DFT results

| Formula | Symmetry | Theory | Formation energy from the elements [eV per atom] | expt. |
|---|---|---|---|---|
| Mn3C6N8S3 | P-6 | r2SCAN+rVV10 | -0.02 | - |
| rhombohedral CaFe$_2$O$_4$ (calcium ferrite) | R-3m | DFT-r2SCAN | -2.10 | CaFe2O4 (Pnma): formation enthalpy = -363.37 kcal/mol (298 K) |
| monoclinic Cu$_2$AgSbO$_4$ | C2/c | r2SCAN+rVV10 | -0.85 | - |
| orthorhombic Ni$_3$NbP$_3$ | Pnma | r2SCAN+rVV10 | -0.61 | - |
| trigonal Sn$_2$Ge | P-3 | DFT-r2SCAN | 0.04 | - |
| monoclinic Al$_3$BiTe$_6$ | C2 | r2SCAN+rVV10 | -0.38 | - |
| Ni2Rh2O5 | Pba2 | r2SCAN+U | -1.01 | - |
| trigonal Zn$_2$Co$_3$Mg | P3m1 | DFT-r2SCAN | -0.05 | - |